First-principles data

With r2SCAN+rVV10, we obtain for La8Bi3SbTe4 (R-3m) an elastic stiffness C11 of 97.1 GPa, an elastic stiffness C12 of 29.8 GPa, an elastic stiffness C13 of 45.3 GPa, an elastic stiffness C33 of 78.4 GPa, an elastic stiffness C44 of 49.2 GPa and an elastic stiffness C14 of -22.5 GPa.